Simulation summary

When AlAs (F-43m) at 6.25% Se occupancy of the As site (1.4×10²¹ Se atoms per cm³) (periodically repeated neutral dopants, lattice constants fixed at the undoped r2SCAN values, no SOC) is calculated with TASK on r2SCAN geometries (remark: the same calculation in HSE06 missed its lab check), the computed E_g(doped) − E_g(undoped), taken between host-like band edges is -0.017 eV.